First-principles data

| crystal | space group | method | result |
|---|---|---|---|
| Hf5N4 | R-3m, No. 166 | r2SCAN | average Bader charge of Hf 1.60 e; average Bader charge of N -2.00 e |
| Nd7AsBr12 | R-3, No. 148 | r2SCAN+rVV10 | average Bader charge of Nd 1.63 e; average Bader charge of As -2.25 e; average Bader charge of Br -0.76 e |
| Sn4PSe3 | P2/c, No. 13 | r2SCAN+rVV10 | average Bader charge of Sn 0.91 e; average Bader charge of P -1.01 e; average Bader charge of Se -0.87 e |
| beta-molybdic anhydride | - | r2SCAN | average Bader charge of Mo 2.87 e; average Bader charge of O -0.96 e |
| Ga4AuRhY2 | Amm2, No. 38 | r2SCAN | average Bader charge of Y 1.69 e; average Bader charge of Rh -1.28 e; average Bader charge of Au -1.46 e; average Bader charge of Ga -0.16 e |
| TiMnLaCaO6 | Pc, No. 7 | r2SCAN+U | average Bader charge of Ca 1.61 e; average Bader charge of La 2.15 e; average Bader charge of Mn 1.84 e; average Bader charge of Ti 2.35 e; average Bader charge of O -1.33 e |
| Ca4Sr4Ba3 | C2/m, No. 12 | r2SCAN | average Bader charge of Ba 0.39 e; average Bader charge of Sr 0.51 e; average Bader charge of Ca -0.80 e |
| Sr3Sb2O | Cmcm, No. 63 | r2SCAN+rVV10 | average Bader charge of Sr 1.43 e; average Bader charge of Sb -1.39 e; average Bader charge of O -1.51 e |
| Rb2BaCd2Se4 | C2/m | r2SCAN+rVV10 | average Bader charge of Rb 0.81 e; average Bader charge of Ba 1.41 e; average Bader charge of Cd 0.70 e; average Bader charge of Se -1.11 e |
| PtSrSb | P-6m2, No. 187 | r2SCAN+rVV10 | average Bader charge of Sr 1.45 e; average Bader charge of Pt -1.20 e; average Bader charge of Sb -0.25 e |
| YbRa2SbO6 | Fm-3m, No. 225 | r2SCAN | average Bader charge of Ra 1.61 e; average Bader charge of Yb 2.15 e; average Bader charge of Sb 3.01 e; average Bader charge of O -1.40 e |
| In6NbCs12As9 | P-1, No. 2 | r2SCAN+rVV10 | average Bader charge of Cs 0.70 e; average Bader charge of Nb 1.25 e; average Bader charge of In 0.27 e; average Bader charge of As -1.25 e |